DFT results

crystal; symmetry; system; functional; result
(001) RhSn surface; P213; 10.2 Å thick film; LDA; "mean nearest-neighbour distance 2.621 Å; distance between the top and bottom atomic planes of the slab 8.573 Å; min. internuclear distance 2.580 Å"
ZrSnS4; P2/m; nanosheet, 1-layer; r2SCAN+D3(BJ); "mean nearest-neighbour distance 2.556 Å; vertical distance between the top and bottom atoms 2.917 Å; lattice constant a 3.657 Å; cell length b 6.412 Å"
(001) RuPtGeSi surface; P21; 14.8 Å thick film; r²SCAN; "mean nearest-neighbour distance 2.373 Å; distance between the top and bottom atomic planes of the slab 14.55 Å; min. internuclear distance 2.300 Å"
NaMgAs; P4/nmm; (100) surface, 10.9 Å film; GGA-PBEsol; "mean nearest-neighbour distance 2.717 Å; distance between the top and bottom atomic planes of the slab 8.738 Å; min. internuclear distance 2.517 Å"
(0001) alpha-Ga2O3 surface; -; 6.7 Å thick film; r²SCAN; "mean nearest-neighbour distance 1.865 Å; distance between the top and bottom atomic planes of the slab 4.547 Å; min. internuclear distance 1.779 Å"
PtPd2; I4/mmm; (001) surface, 5.9 Å film; GGA-PBE; "mean nearest-neighbour distance 2.771 Å; distance between the top and bottom atomic planes of the slab 3.893 Å; min. internuclear distance 2.771 Å"
(11-20) RuIrSi4 surface; R-3m; 7.7 Å thick film; GGA-PBEsol; "mean nearest-neighbour distance 2.399 Å; distance between the top and bottom atomic planes of the slab 6.129 Å; min. internuclear distance 2.363 Å"
MgZnO2; P3m1; (11-20) surface, 4.9 Å film; GGA-PBE; "mean nearest-neighbour distance 1.922 Å; distance between the top and bottom atomic planes of the slab 3.307 Å; min. internuclear distance 1.880 Å"